Calculations on CaMgSb2 in I4/mmm with PET-OMAD-S (machine-learned potential) yield a volume of 26.7 Å^3/atom.